DFT results

With DFT-r2SCAN, we obtain for a Na dopant on a Si site (Na_Si) in sinoite (N2OSi2) (remark: the spin is unsure; this charge state isn't settled) a Na site-projected magnetic moment inside the PAW augmentation sphere, defect charge -1 of 0.00 μB.